| Compound | Symmetry | Case | Method | Remark | Result |
|---|---|---|---|---|---|
| cubic SrTiO3 | Pm-3m | substitutional barium impurity at the titanium site | DD-RSH-CAM | a further charge may be stable | highest thermodynamically stable charge state 0.00 e; lower limit of the stable charge states -2 e |
| bixbyite Dy2O3 | - | substitutional potassium impurity at the dysprosium site, Wyckoff 8a site, 6-fold coordinated by O, mean neighbour distance 2.28 Å | HSE06 | a further charge may be stable | highest thermodynamically stable charge state 0.00 e; lower limit of the stable charge states -2 e |
| rhombohedral Bi3SbTe6 | R-3m | interstitial molybdenum, ordered alloy | DD-RSH-CAM | a lower state may be missing; a further charge may be stable; this method missed its lab check | highest thermodynamically stable charge state 3 e; lower limit of the stable charge states 0.00 e |
| cubic ordered Ga0.25Al0.75P | P-43m | substitutional vanadium impurity at the gallium site, ordered alloy | r²SCAN with HSE06 band edges | this method missed its lab check | highest thermodynamically stable charge state 1 e; lower limit of the stable charge states -1 e |
| MgZn7Se8 | F-43m | P on Mg's site, an ordered alloy | HSE06 | - | highest thermodynamically stable charge state 3 e; lower limit of the stable charge states -1 e |
| Mg3CdTe4 | P-43m | Si on Cd's site, an ordered alloy | r²SCAN+rVV10 with HSE06 band edges | - | highest thermodynamically stable charge state 2 e |
| monoclinic BiSbTe3 | P2/m | substitutional silicon impurity at the antimony site, ordered alloy | r²SCAN+rVV10 with HSE06 band edges | a charge may not be stable; this method missed its lab check | highest thermodynamically stable charge state 1 e; lower limit of the stable charge states -1 e |
| InAl3As4 | P-43m | I on As's site, an ordered alloy | DD-RSH-CAM | a further charge may be stable | highest thermodynamically stable charge state 2 e; lower limit of the stable charge states 0.00 e |
| Si2CN4 | Aea2 | Pt on Si's site | r²SCAN with HSE06 band edges | a charge may not be stable; the carriers may be the host's own | highest thermodynamically stable charge state 2 e |
| zinc-blende ZnS | - | substitutional phosphorus impurity at the zinc site | HSE06 | - | highest thermodynamically stable charge state 3 e |